GLLB-SC gives Ga₃PAs₂ (Cm) (+1.2% strain applied along the [001] axis) an orientationally averaged effective hole mass (harmonic average) of 0.153 m₀.

PBEsol predicts that NiVSbO6 (Cc) (remark: not the ground state; doubtful: the gap is so narrow that the bands may be inverted) has an orientationally averaged effective hole mass (harmonic average) of 3.172 m₀.

LDA predicts that BaCaF₂Cl₂ (R3̄m) (external pressure of 4 GPa) has an orientationally averaged effective hole mass (harmonic average) of 3.193 m₀.

r2SCAN predicts that Sr₃AlAs₃ (strontium aluminum arsenide) (Cmce) (-4.5% strain applied along the [100] axis) has an orientationally averaged effective hole mass (harmonic average) of 0.510 m₀, an E_strained − E_unstrained of 15.33 meV per atom and a uniaxial stress σ (positive in tension) of -3.905 GPa.

r2SCAN+SOC gives scheelite-type AgTcO4 (I41/a) (+3% uniaxial strain along [001], other dimensions held) an orientationally averaged effective hole mass (harmonic average) of 2.480 m₀, an E_strained − E_unstrained of 2.284 meV per atom and a uniaxial stress σ (positive in tension) of 1.697 GPa.

rSCAN predicts that Mg₅Zn₂Se₇ (magnesium zinc selenide) (Immm) (remark: doubtful) has an orientationally averaged effective hole mass (harmonic average) of 0.528 m₀.

PBE gives Al₂AsSb (P4̄m2) an orientationally averaged effective hole mass (harmonic average) of 0.175 m₀, a GH of 33.50 GPa, a Young's modulus (Voigt–Reuss–Hill average) of 83.91 GPa, a C11 of 107.4 GPa and a C12 of 21.39 GPa.

PBE gives a sheet of GeSb2STe3 (-1.5% uniaxial strain in its plane, at right angles to a shortest lattice vector) (remark: doubtful: the k-points may have missed a band edge, or a crossing of bands) an orientationally averaged effective hole mass (harmonic average) of 0.212 m₀.

GLLB-SC predicts that Hf2N2O (Cc) has an orientationally averaged effective hole mass (harmonic average) of 1.406 m₀.

GLLB-SC predicts that GeSSe (C2) (C2-type ordering) has an orientationally averaged effective hole mass (harmonic average) of 0.618 m₀.

BLYP+D3(BJ) predicts that In2O3 (R-3) (+5.4% shear strain between [0001] and [11-20]) (remark: doubtful) has an orientationally averaged effective hole mass (harmonic average) of 2.432 m₀.

r2SCAN gives CdZn₂SnSe₂Te₂ (Cmm2) an orientationally averaged effective hole mass (harmonic average) of 0.623 m₀.

PBEsol gives Sr₂CaHf₃O₉ (strontium calcium hafnium oxide) (P4/mmm) (remark: doubtful) an orientationally averaged effective hole mass (harmonic average) of 1.320 m₀.

GLLB-SC gives InGaSe₂ (indium gallium selenide) (P3m1) (biaxially strained by +1.5% in the (0001) plane) an orientationally averaged effective hole mass (harmonic average) of 0.241 m₀.

vdW-DF-cx predicts that GaAlSb₂ (gallium aluminum antimonide) (Cm) (+6.75% shear, axes [100] and [010]) (remark: doubtful: the gap is so narrow that the bands may be inverted) has an orientationally averaged effective hole mass (harmonic average) of 0.062 m₀.

PBEsol predicts that LaYO₃ (lanthanum yttrium oxide) (P2₁/m) (remark: doubtful) has an orientationally averaged effective hole mass (harmonic average) of 4.078 m₀.

LDA (VWN) gives GeTeO₄ (Cmmm) an orientationally averaged effective hole mass (harmonic average) of 0.564 m₀.

PBEsol predicts that Sr2TiSnO6 (Fm-3m) (+2% biaxial strain in the (001) plane) (remark: doubtful) has an orientationally averaged effective hole mass (harmonic average) of 1.131 m₀.

PBE predicts that Pb₂LaNbO₆ (lead lanthanum niobium oxide) (Pmm2) (uniaxial [001] strain of -3%, laterally clamped) (remark: doubtful) has an orientationally averaged effective hole mass (harmonic average) of 0.924 m₀.

LDA predicts that GaAl3N4 (P-43m) has an orientationally averaged effective hole mass (harmonic average) of 0.632 m₀.

PBEsol predicts that BiSi₂NbO₈ (I4̄m2) (uniaxial [001] strain of +2.25%, laterally clamped) has an orientationally averaged effective hole mass (harmonic average) of 0.528 m₀, an E_strained − E_unstrained of 7.695 meV per atom and a uniaxial stress σ (positive in tension) of 9.102 GPa.

BLYP predicts that CaCH2S3Cl (C2/m) has an orientationally averaged effective hole mass (harmonic average) of 1.120 m₀.

PBEsol predicts that Ga₄Al₂SbPAs₄ (C2) (biaxially strained by +1% in the (001) plane) has an orientationally averaged effective hole mass (harmonic average) of 0.108 m₀, an E_strained − E_unstrained of 1.456 meV per atom and an average in-plane stress (σxx + σyy)/2 (tensile > 0) of 1.053 GPa.

PBEsol gives Hf₂ZrSiO₈ (I4̄m2) (biaxially strained by -0.75% in the (001) plane) an orientationally averaged effective hole mass (harmonic average) of 2.689 m₀, an E_strained − E_unstrained of 1.671 meV per atom and an average in-plane stress (σxx + σyy)/2 (tensile > 0) of -2.789 GPa.

PBE predicts that MgZn₅O₆ (magnesium zinc oxide) (P3m1) has an orientationally averaged effective hole mass (harmonic average) of 0.596 m₀.

PBE gives ScAlN₂ (scandium aluminum nitride) (R3̄m) (biaxially strained by +1.2% in the (101̄0) plane) an orientationally averaged effective hole mass (harmonic average) of 0.452 m₀, an E_strained − E_unstrained of 4.232 meV per atom and an average in-plane stress (σxx + σyy)/2 (tensile > 0) of 5.538 GPa.

optB88-vdW predicts that MgGeO3 (C2/c) has an orientationally averaged effective hole mass (harmonic average) of 3.889 m₀.

LDA gives Pb₃CdS₄ (lead cadmium sulfide) (R3̄m) an orientationally averaged effective hole mass (harmonic average) of 0.239 m₀.

LDA predicts that a two-dimensional (2D) nanosheet of AgInI₂ (silver indium iodide) (uniaxial strain of +1.6% parallel to the shortest primitive vector) (remark: doubtful) has an orientationally averaged effective hole mass (harmonic average) of 0.532 m₀.

LDA gives Mg₃Zn₅O₈ (magnesium zinc oxide) (Imm2) (biaxially strained by -0.75% in the (010) plane) an orientationally averaged effective hole mass (harmonic average) of 0.792 m₀.

PBE+D3(BJ) gives Mg₂ZnO₃ (magnesium zinc oxide) (P3̄m1) (biaxially strained by +3% in the (0001) plane) (remark: doubtful) an orientationally averaged effective hole mass (harmonic average) of 1.592 m₀.

PBEsol gives Zn5S3Se2 (Cm) an orientationally averaged effective hole mass (harmonic average) of 0.331 m₀.